Simulation summary

Formula  Space group  System  Functional  Remark  Result
Cu1 Mg3 Pt1 Y3 Zn1  No. 143  neutral platinum on the magnesium site, 27-site supercell  r²SCAN  -  average displacement of first-nearest-neighbor atoms away from the defect site -0.074 Å; maximum host-atom displacement Δr_max 0.185 Å
Cd1 Hg1 Pb2 Sn4 Te8  No. 69  -  LDA  doubtful: it includes the strain energy of another functional's geometry  mixing enthalpy with respect to Pmmm PbSn2HgTe4 and Pmmm PbSn2CdTe4 -0.355 meV per atom
Hf4InC2Sb  P-6m2  -  GGA-PBEsol  -  c33 261.3 GPa; c44 99.85 GPa; Poisson's ratio ν_H in the Hill approximation 0.259; polycrystalline longitudinal sound velocity 4.659 km s⁻¹; transverse wave speed c_T in a polycrystalline solid 2.656 km s⁻¹; Debye temperature Θ_D from the average sound velocity 341.3 K
AgCu4  C2/m  (001) surface, 4.1 Å film  HSE  -  calculated bandgap 0.00 eV